Calculated properties

monoclinic BiP5 (P21/m)
functional: r2SCAN + spin-orbit coupling
remark: The undoped crystal's own electrons and holes change the coefficient by 10 μV/K or more up to 10²⁰ per cm³ at 300 K, up to 10²⁰ at 600 K and up to 10²⁰ at 900 K, and the second set's often at heavier doping and lower temperature too. Those values, of which some even have their sign reversed, hang on the overlap, and on giving electrons and holes the same relaxation time. r2SCAN can close a real gap. HSE06 gives these bands no gap
undoped Seebeck coefficient with scattering by density of states (300 K): 9 μV/K

orthorhombic CuHf2Ge4 (Cmcm)
functional: r2SCAN + spin-orbit coupling
remark: The undoped crystal's own electrons and holes change the coefficient by 10 μV/K or more up to 10²¹ per cm³ at 300 K, up to 10²¹ at 600 K and up to 10²¹ at 900 K, and the second set's often at heavier doping and lower temperature too. Those values hang on the overlap, and on giving electrons and holes the same relaxation time
undoped Seebeck coefficient with scattering by density of states (300 K): -13 μV/K
undoped Seebeck coefficient with scattering by density of states (600 K): -18 μV/K
undoped Seebeck coefficient with scattering by density of states (900 K): -19 μV/K

Cu2InGaSe4 (I-42m)
functional: HSE06 + spin-orbit coupling
undoped Seebeck coefficient with scattering by density of states (600 K): -654 μV/K
undoped Seebeck coefficient with scattering by density of states (900 K): -427 μV/K

low-pressure Mg3BN3
functional: r2SCAN + spin-orbit coupling
undoped Seebeck coefficient with scattering by density of states (900 K): -994 μV/K

orthorhombic BaS3 (P21212)
functional: r2SCAN + spin-orbit coupling
remark: The undoped crystal's own electrons and holes change the coefficient by 10 μV/K or more up to 10¹⁸ per cm³ at 900 K, and the second set's often at heavier doping and lower temperature too. Those values hang on the gap, and on giving electrons and holes the same relaxation time. r2SCAN usually makes a gap too narrow. HSE06 gives these bands a gap of 1.98 eV
undoped Seebeck coefficient with scattering by density of states (600 K): -1063 μV/K

tetragonal Sr3BN3 (P4/mmm)
functional: HSE06 + spin-orbit coupling
undoped Seebeck coefficient with scattering by density of states (600 K): -1047 μV/K

orthorhombic InScSe3 (Cmc21)
functional: HSE06 + spin-orbit coupling
undoped Seebeck coefficient with scattering by density of states (600 K): 129 μV/K

tetragonal Ca2SrSbN (P4/mmm)
functional: HSE06 + spin-orbit coupling
undoped Seebeck coefficient with scattering by density of states (600 K): 75 μV/K
undoped Seebeck coefficient with scattering by density of states (900 K): 18 μV/K

Ca3Pb (Pm-3m)
functional: HSE06 + spin-orbit coupling
undoped Seebeck coefficient with scattering by density of states (300 K): -50 μV/K
undoped Seebeck coefficient with scattering by density of states (600 K): -77 μV/K
undoped Seebeck coefficient with scattering by density of states (900 K): -82 μV/K

monoclinic LaAs2 (P21/c)
functional: HSE06 + spin-orbit coupling
undoped Seebeck coefficient with scattering by density of states (300 K): -28 μV/K

orthorhombic In5Sr3 (Cmcm)
functional: HSE06 + spin-orbit coupling
undoped Seebeck coefficient with scattering by density of states (300 K): 0 μV/K
undoped Seebeck coefficient with scattering by density of states (600 K): 4 μV/K
undoped Seebeck coefficient with scattering by density of states (900 K): 9 μV/K

tetragonal Ta2La2SrN6 (I4/mmm)
functional: HSE06 + spin-orbit coupling
undoped Seebeck coefficient with scattering by density of states (600 K): -17 μV/K